Simulation summary

LiIrTe2 in P-3m1 by SevenNet-l3i5 (machine-learned potential) => lowest zone-centre optic mode frequency (negative when imaginary) 100.0 cm⁻¹
TaNbAg3 in Cmcm by DFT-PBEsol => lowest zone-centre optic mode frequency (negative when imaginary) 71.26 cm⁻¹